First-principles data

## glassy hafnium aluminum silicon oxynitride (Al/(Hf+Al+Si) = 0.2, Si/(Hf+Al+Si) = 0.15, N/(N+O) = 0.5)
r²SCAN with HSE06's shift results
remark: a learned potential made the glass
calculated Tauc band gap: 3.65 eV
optical constant n at 633 nm: 2.281

## amorphous Zr81Hf14Si5 oxynitride with 50% N
r²SCAN+rVV10 results
remark: a learned potential made the glass
volumetric mass density: 6.156 g cm⁻³
elastic modulus (E): 156 GPa
avg. CN of cations: 5.92
bond length averaged over all bonds: 2.148 Å
E_form: -2.61 eV per atom

## amorphous Zr63Si29Y8 oxide
r²SCAN results
remark: a learned potential made the glass
static relative permittivity εr: 14.6

## glassy Ta0.88Ti0.12O2.44
r²SCAN with HSE06's shift results
remark: a learned potential made the glass
calculated Tauc band gap: 4.44 eV
optical constant n at 633 nm: 2.167

## glassy Ge0.27Si0.23Te0.5O2
r²SCAN with HSE06's shift results
remark: a learned potential made the glass
calculated Tauc band gap: 3.89 eV
optical constant n at 633 nm: 1.920

## amorphous Hf93Sr7 oxide
r²SCAN+rVV10 results
remark: a learned potential made the glass
volumetric mass density: 9.187 g cm⁻³
elastic modulus (E): 152 GPa
avg. CN of cations: 6.55
bond length averaged over all bonds: 2.154 Å
E_form: -3.72 eV per atom

## amorphous La54Y36Sr10 oxide
r²SCAN with HSE06's shift results
remark: a learned potential made the glass
calculated Tauc band gap: 4.88 eV
optical constant n at 633 nm: 2.022

## glassy hafnium yttrium oxynitride (Y/(Hf+Y) = 0.13, N/(N+O) = 0.23)
r²SCAN with HSE06's shift results
remark: a learned potential made the glass
calculated Tauc band gap: 3.89 eV
optical constant n at 633 nm: 2.245

## glassy As0.32Te0.32Sb0.18Se0.18
r²SCAN with HSE06's shift results
remark: a learned potential made the glass
optical constant n at 1550 nm: 4.212

## glassy silicon calcium boron oxynitride (Ca/(Si+Ca+B) = 0.35, B/(Si+Ca+B) = 0.27, N/(N+O) = 0.19)
r²SCAN+rVV10 results
remark: a learned potential made the glass
bond length averaged over all bonds: 1.983 Å
E_form: -2.66 eV per atom

## glassy silicon calcium oxynitride (Ca/(Si+Ca) = 0.23, N/(N+O) = 0.75)
r²SCAN+rVV10 results
remark: a learned potential made the glass
volumetric mass density: 2.992 g cm⁻³
elastic modulus (E): 172 GPa
avg. CN of cations: 4.52
bond length averaged over all bonds: 1.979 Å
E_form: -1.65 eV per atom

## glassy aluminum hafnium oxynitride (Hf/(Al+Hf) = 0.27, N/(N+O) = 0.46)
r²SCAN+rVV10 results
remark: a learned potential made the glass
volumetric mass density: 5.448 g cm⁻³
elastic modulus (E): 177 GPa
avg. CN of cations: 4.66
bond length averaged over all bonds: 1.946 Å
E_form: -2.41 eV per atom

## glassy Te0.52Se0.22Si0.21In0.05
r²SCAN+rVV10 results
remark: a learned potential made the glass
volumetric mass density: 4.513 g cm⁻³
elastic modulus (E): 14.9 GPa
average number of nearest neighbors per atom: 2.59
bond length averaged over all bonds: 2.551 Å
E_form: -0.130 eV per atom

## glassy hafnium aluminum oxynitride (Al/(Hf+Al) = 0.38, N/(N+O) = 0.19)
r²SCAN results
remark: a learned potential made the glass
static relative permittivity εr: 16.6

## glassy aluminum barium silicon lanthanum oxynitride (Ba/(Al+Ba+Si+La) = 0.24, Si/(Al+Ba+Si+La) = 0.18, La/(Al+Ba+Si+La) = 0.08, N/(N+O) = 0.22)
r²SCAN results
remark: a learned potential made the glass
static relative permittivity εr: 10.7

## amorphous Sb25Ge17Te37Se21
r²SCAN results
remark: a learned potential made the glass
static relative permittivity εr: 33.3

## glassy silicon-nitrogen-hydrogen (77 at.% Si, 11 at.% N and 12 at.% H, ρ = 2.346 g/cm³)
r²SCAN+rVV10 results
remark: a learned potential made the glass
elastic modulus (E): 114 GPa
bond length averaged over all bonds: 2.234 Å
E_form: 0.0334 eV per atom
mean normal stress (positive in compression): 1.0 GPa

## glassy Al0.82Y0.18Ox
r²SCAN+rVV10 results
remark: a learned potential made the glass
volumetric mass density: 3.586 g cm⁻³
elastic modulus (E): 140 GPa
avg. CN of cations: 4.88
bond length averaged over all bonds: 1.922 Å
E_form: -3.35 eV per atom

## amorphous Hf80Ta20 oxide
r²SCAN results
remark: a learned potential made the glass
static relative permittivity εr: 18.9

## glassy Al0.64Mg0.36O1.32
r²SCAN results
remark: a learned potential made the glass
static relative permittivity εr: 8.87

## glassy silicon zirconium aluminum oxynitride (Zr/(Si+Zr+Al) = 0.25, Al/(Si+Zr+Al) = 0.21, N/(N+O) = 0.51)
r²SCAN results
remark: a learned potential made the glass
static relative permittivity εr: 12.0

## glassy Ga0.47Zn0.29In0.24Ox
r²SCAN with HSE06's shift results
remark: a learned potential made the glass
optical constant n at 633 nm: 1.988

## glassy Si0.76Ti0.24Ox
r²SCAN+rVV10 results
remark: a learned potential made the glass
volumetric mass density: 2.437 g cm⁻³
elastic modulus (E): 61.8 GPa
avg. CN of cations: 4.12
bond length averaged over all bonds: 1.675 Å
E_form: -3.02 eV per atom

## glassy silicon yttrium oxynitride (Y/(Si+Y) = 0.37, N/(N+O) = 0.17)
r²SCAN results
remark: a learned potential made the glass
static relative permittivity εr: 9.81

## glassy Y0.68Ti0.18La0.14O1.59
r²SCAN with HSE06's shift results
remark: a learned potential made the glass
calculated Tauc band gap: 4.73 eV
optical constant n at 633 nm: 2.048

## glassy Si0.71B0.24P0.05O1.91
r²SCAN+rVV10 results
remark: a learned potential made the glass
volumetric mass density: 2.115 g cm⁻³
elastic modulus (E): 49.7 GPa
avg. CN of cations: 3.77
bond length averaged over all bonds: 1.566 Å
E_form: -2.83 eV per atom

## amorphous B69Y31 oxide
r²SCAN+rVV10 results
remark: a learned potential made the glass
volumetric mass density: 3.427 g cm⁻³
elastic modulus (E): 79.5 GPa
avg. CN of cations: 4.39
bond length averaged over all bonds: 1.869 Å
E_form: -3.01 eV per atom

## glassy B0.46Na0.28Si0.26O1.35
r²SCAN+rVV10 results
remark: a learned potential made the glass
bond length averaged over all bonds: 1.828 Å
E_form: -2.60 eV per atom

## glassy aluminum silicon oxynitride (Si/(Al+Si) = 0.44, N/(N+O) = 0.1)
r²SCAN results
remark: a learned potential made the glass
E_form: -2.798 eV per atom

## glassy In0.69Sn0.2Ga0.11Ox
r²SCAN results
remark: a learned potential made the glass
static relative permittivity εr: 15.8

## amorphous C38Si38H24 at 2.109 g/cm³
r²SCAN results
remark: a learned potential made the glass
static relative permittivity εr: 7.95

## amorphous Al39Si31Hf21Zr9 oxide
r²SCAN results
remark: a learned potential made the glass
static relative permittivity εr: 9.75